At the ωB97X-D3(BJ) level, the transition state of the gas-phase silylation GeCl4 + Si2H6 → GeCl3SiH3 + SiH3Cl (singlet path) shows a distance between the Ge and Cl atoms of the bond being broken of 2.39 Å, a Mayer bond order of the scissile germanium–chlorine bond of 0.58, a breaking Si–Si bond length of 2.51 Å, a Mayer bond order (MBO) of the Si–Si bond being broken of 0.56, a r_Ge–Si (forming bond) of 2.61 Å and a Mayer bond order of the developing germanium–silicon bond of 0.48. According to ωB97X-D3(BJ), the gas-phase protolysis GeCl4 + N2H4 → GeCl3NHNH2 + HCl has a Ge–Cl bond distance (reacting bond, first reactant) of 2.11 Å, a BO_Mayer(Ge–Cl) of the reacting bond in reactant 1 of 1.12, a Hirshfeld charge q_Ge in reactant 1 of 0.42 e, a reacting H-N bond distance in reactant 2 of 1.02 Å and a Mayer bond order of the second reactant's reacting hydrogen–nitrogen bond of 0.99. According to ωB97X-D3(BJ), the transition state of the gas-phase ligand exchange GeCl4 + Al(N(CH3)2)3 → GeCl3N(CH3)2 + Al(N(CH3)2)2Cl (singlet path) has a distance between the Ge and Cl atoms of the bond being broken of 2.14 Å, a Mayer bond order of the scissile germanium–chlorine bond of 0.95, a distance between the Al and N atoms of the bond being broken of 1.82 Å, a Mayer bond order of the scissile aluminum–nitrogen bond of 0.98, a r_Ge–N (forming bond) of 3.13 Å and a Mayer bond order of the developing germanium–nitrogen bond of 0.09. According to ωB97X-D3(BJ), gaseous GeCl2Br2 (name: dibromodichlorogermane) has a distance between the central Ge atom and a coordinating Cl atom of 2.113 Å, a distance between the central Ge atom and a coordinating Br atom of 2.258 Å, a Br–Ge–Br interatomic angle of 110 degrees, a minimum bond angle θ(Br–Ge–Cl) of 109 degrees, a max. bond angle Br-Ge-Cl of 110 degrees and a Cl–Ge–Cl interatomic angle of 109 degrees. According to ωB97X-D3(BJ), gaseous GeCl(NH2)3⁻ (doublet, anion of: triaminochlorogermane) has a d(Ge–Cl) of 2.622 Å, a minimum center–ligand bond length r(Ge–N) of 1.880 Å, a longest Ge(center)–N(ligand) distance of 1.928 Å, a minimum bond angle θ(Cl–Ge–N) of 89 degrees, a max. bond angle Cl-Ge-N of 172 degrees and a smallest ∠(N–Ge–N) of 95 degrees. According to ωB97X-D3(BJ), gaseous GeCl2(NCMe)⁺ (doublet, cation of: (acetonitrile)dichlorogermanium) has a distance between the central Ge atom and a coordinating Cl atom of 2.099 Å, a d(Ge–N) of 1.982 Å, a Cl–Ge–Cl interatomic angle of 115 degrees and a chlorine–germanium–nitrogen angle of 101 degrees. At the B3LYP-D4/C-PCM level, the second intermediate in the aqueous cleavage of the Ge-Cl bond of Ge(OH)3-Cl by acid hydrolysis with H3O⁺ (3 further explicit waters, etchant at 1 mol/L, associative path; at this point: adduct) shows a r(Ge–Cl_leaving) of 2.442 Å. At the ωB97X-D3(BJ) level, the gas-phase abstraction GeCl4 + SiH3 → GeCl3 + SiH3Cl shows a Ge–Cl bond distance (reacting bond, first reactant) of 2.11 Å, a BO_Mayer(Ge–Cl) of the reacting bond in reactant 1 of 1.12 and a Hirshfeld charge q_Ge in reactant 1 of 0.42 e. At the ωB97X-D3(BJ) level, gaseous GeCl2Br⁺ (singlet, cation of: bromodichlorogermyl radical) shows a distance between the central Ge atom and a coordinating Cl atom of 2.043 Å, a d(Ge–Br) of 2.179 Å, a bromine–germanium–chlorine angle of 121 degrees and a Cl–Ge–Cl interatomic angle of 118 degrees. According to PBE0-D3(BJ), gaseous GeCl3(SH) has a central-atom-to-ligand Ge-Cl distance of 2.121 Å, a central-atom-to-ligand Ge-S distance of 2.184 Å, an IAO net atomic charge on the central germanium atom of 0.95 e and a QTAIM charge on the central Ge of 1.85 e. At the B3LYP-D4/C-PCM level, aqueous-phase Ge(OH)3-Cl (before any attack on the bond shown by the dash) shows a r(Ge–Cl_leaving) of 2.171 Å. According to ωB97X-D3(BJ), gaseous GeCl2(NH2) (name: amidodichlorogermanium) has a distance between the central Ge atom and a coordinating Cl atom of 2.157 Å, a d(Ge–N) of 1.826 Å, a Cl–Ge–Cl interatomic angle of 110 degrees, a minimum bond angle θ(Cl–Ge–N) of 105 degrees and a max. bond angle Cl-Ge-N of 106 degrees. At the B3LYP-D4/C-PCM level, the second transition state in the aqueous cleavage of the Ge-Cl bond of Ge(OH)3-Cl by water (3 further explicit waters, in pure water, associative path; at this point: H transfer) shows a r(Ge–Cl_leaving) of 2.400 Å and a magnitude of the imaginary wavenumber of 555 1/cm. At the ωB97X-D3(BJ) level, gaseous GeClI2⁻ (singlet, anion of: chlorodiiodogermyl radical) shows a d(Ge–Cl) of 2.272 Å, a distance between the central Ge atom and a coordinating I atom of 2.649 Å, a chlorine–germanium–iodine angle of 97 degrees and an I–Ge–I interatomic angle of 98 degrees. According to B3LYP-D4/C-PCM, the first transition state in the aqueous cleavage of the Ge-Cl bond of Ge(OH)3-Cl by H3PO4 (3 further explicit waters, etchant at 1 mol/L, associative path; at this point: Ge-O forms) has a r(Ge–Cl_leaving) of 2.178 Å, a magnitude of the imaginary wavenumber of 48 1/cm, a length of the partially formed Ge-O bond of 2.663 Å and an entering group–reaction centre–leaving group angle of 173 degrees. At the ωB97X-D3(BJ) level, gaseous GeCl(OH)3⁺ (doublet, cation of: chlorotrihydroxygermane) shows a d(Ge–Cl) of 2.173 Å, a minimum center–ligand bond length r(Ge–O) of 1.706 Å, a longest Ge(center)–O(ligand) distance of 1.829 Å, a minimum bond angle θ(Cl–Ge–O) of 74 degrees, a max. bond angle Cl-Ge-O of 118 degrees and a smallest ∠(O–Ge–O) of 111 degrees.